DFT results

- interstitial H near the Al$_{2}$O$_{3}$/InAs(001) interface, the InAs being In-terminated, 2.1 Å into the InAs from interface 2, the lower cation-terminated (001) face of InAs against Al2O3, bonded to 1 As at charge +1, bonded to 1 In at charge -1: HSE06 (remark: one site in one model; shallow levels aren't counted; includes a wider rearrangement of the stack) thermodynamically stable charge state for all Fermi levels in the InAs gap 1 e